InMnTi₂ (110) surface [#123], 4.3 Å film by WC → density of states within about 0.2 eV of the Fermi level 0.939 states/eV per atom
RuTiSi (010) surface [#62], 7.9 Å film by DFT-r2SCAN → density of states within about 0.2 eV of the Fermi level 0.707 states/eV per atom
Cu₂CaGe (10-10) surface [#194], 7.1 Å film by HSEsol (remark: doubtful) → density of states within about 0.2 eV of the Fermi level 0.161 states/eV per atom
RhCa₈ (111) surface [#225], 6.4 Å film by HISS (remark: doubtful) → density of states within about 0.2 eV of the Fermi level 0.705 states/eV per atom
RhCrAs (10-10) surface [#189], 22.1 Å film by DFT-r2SCAN (remark: not the ground state) → density of states within about 0.2 eV of the Fermi level 0.498 states/eV per atom, spin polarisation near the Fermi level 36.29 %, largest spin moment on one atom 3.699 μB
Co₄LaB₄ (001) surface [#86], 7.5 Å film by WC → density of states within about 0.2 eV of the Fermi level 0.631 states/eV per atom
AlCo₂Si, film with its surfaces parallel to the (110) planes, about 8 Å thick (on the ordered crystal's own axes), with Zn for the outermost Al by HISS → density of states within about 0.2 eV of the Fermi level 0.199 states/eV per atom, spin polarisation near the Fermi level 22.97 %, largest spin moment on one atom 1.563 μB
CoAuSn4 [P4/mmm], (101) surface, 11.1 Å film by DFT-HSE06 → density of states within about 0.2 eV of the Fermi level 0.339 states/eV per atom
Sn₆Cu₅Au (11-20) surface [#162], 10.8 Å film by BLYP → density of states within about 0.2 eV of the Fermi level 0.424 states/eV per atom
VNbSi (001) surface [#62], 3.9 Å film by N12 → density of states within about 0.2 eV of the Fermi level 0.970 states/eV per atom
Cu₃Ni₂Pt (0001) surface [#166], 6.3 Å film by DFT-r2SCAN → density of states within about 0.2 eV of the Fermi level 0.573 states/eV per atom, largest spin moment on one atom 0.859 μB
Ni₄Ir (101) surface [#87], 9.0 Å film by optPBE-vdW → density of states within about 0.2 eV of the Fermi level 1.855 states/eV per atom, spin polarisation near the Fermi level -16.28 %, largest spin moment on one atom 0.425 μB
Rh₆VMg₅ (010) surface [#65], 6.5 Å film by N12 → density of states within about 0.2 eV of the Fermi level 0.596 states/eV per atom
Ba6PtAs2 [C2/m], (010) surface, 9.2 Å film by DFT-PBEsol → density of states within about 0.2 eV of the Fermi level 0.722 states/eV per atom
Pd₈Pt₂Rh (001) surface [#12], 5.9 Å film by DFT-r2SCAN → density of states within about 0.2 eV of the Fermi level 1.945 states/eV per atom
Ta4PtNi, (101) film, about 8 Å thick by DFT-PBEsol → density of states within about 0.2 eV of the Fermi level 0.947 states/eV per atom
LaPdAuAg [R3m], (11-20) surface, 6.9 Å film by DFT-r2SCAN → density of states within about 0.2 eV of the Fermi level 0.457 states/eV per atom
Pt₂ScSi₂ [#129] by DFT-PBEsol → density of states within about 0.2 eV of the Fermi level 0.437 states/eV per atom, shear modulus (Hill average) 56.68 GPa, Young's modulus (Hill average) 153.5 GPa, elastic constant C11 215.9 GPa, elastic constant C12 136.1 GPa, elastic constant C13 157.3 GPa
MoVSi (10-10) surface [#189], 11.5 Å film by DFT-HSE06 → density of states within about 0.2 eV of the Fermi level 0.496 states/eV per atom
Pb8Te [I4/mmm] by DFT-r2SCAN → density of states within about 0.2 eV of the Fermi level 0.564 states/eV per atom
In₃NiRh₂Mg₃ (10-10) surface [#189], 6.5 Å film by DFT-r2SCAN → density of states within about 0.2 eV of the Fermi level 0.470 states/eV per atom
ordered Hf₀.₇₅Ti₀.₂₅As (11-20) surface [#156], 9.3 Å film by DFT-r2SCAN → density of states within about 0.2 eV of the Fermi level 0.546 states/eV per atom
BiSc₂Te [#166] by DFT (LDA) → density of states within about 0.2 eV of the Fermi level 0.544 states/eV per atom, mean Fermi velocity 4.690 10⁵ m/s
AgPd₂Sc₂ (100) surface [#127], 7.3 Å film by DFT-HSE06 (remark: doubtful) → density of states within about 0.2 eV of the Fermi level 0.839 states/eV per atom
ordered Hf₀.₇₅Ti₀.₂₅P, film with its surfaces parallel to the (11-20) planes, about 7 Å thick by WC → density of states within about 0.2 eV of the Fermi level 0.599 states/eV per atom
Zn₄Pd₂Pt₃ (10-11) surface [#164], 10.1 Å film by r2SCAN+rVV10+SOC → density of states within about 0.2 eV of the Fermi level 0.348 states/eV per atom
TaPt₃TeSe₇ [#6], 2D slab, 1 layer by DFT (LDA) → density of states within about 0.2 eV of the Fermi level 0.395 states/eV per atom
IrB (11-20) surface [#187], 13.6 Å film by SOGGA → density of states within about 0.2 eV of the Fermi level 0.444 states/eV per atom
ordered Hf₀.₇₅Ti₀.₂₅Te₂ [#166], 2D slab, 2 layers by MS-B86bl (remark: doubtful) → density of states within about 0.2 eV of the Fermi level 0.231 states/eV per atom
Sn₄CuAu₂ [#12] by DFT-PBEsol → density of states within about 0.2 eV of the Fermi level 0.332 states/eV per atom
MoTa [#129] by HSE12s → density of states within about 0.2 eV of the Fermi level 0.628 states/eV per atom
PtScMg (10-10) surface [#189], 12.3 Å film by DFT-PBEsol → density of states within about 0.2 eV of the Fermi level 0.805 states/eV per atom